RuAl in Pm-3m, Pd migration by the vacancy mechanism, on Ru's site, paired with a vacancy of Ru
functional: PBEsol on r2SCAN geometries
remark: the same calculation in r2SCAN missed its lab check
activation energy of diffusion at a fixed vacancy concentration: 2.33 eV

Si2Ta in #180, vacancy-mediated cobalt diffusion, replacing tantalum, with a tantalum-site vacancy as its partner
functional: RPBE on r2SCAN geometries
remark: the same calculation in r2SCAN missed its lab check; an upper bound; a lower path may be missing
activation energy of diffusion at a fixed vacancy concentration: 4.84 eV